DFT results

InGaZnO4 (amorphous, low density, 4.75 g/cm³), O atom (neighbours Ga at 1.77 Å (which has 4 O), Zn at 1.94 Å (4 O), Zn at 1.96 Å (3 O)), defect-free quenched configuration #7, spectral broadening 1 eV, measured ZnO peak used as the energy calibration standard / r²SCAN with a full core hole (remark: not checked against measurements; a learned potential made the glass) / peak cross-section of the O K-edge absorption (1st of 3 peaks) 0.86 Mb / peak cross-section of the O K-edge absorption (2nd of 3 peaks) 0.99 Mb / peak cross-section of the O K-edge absorption (3rd of 3 peaks) 0.79 Mb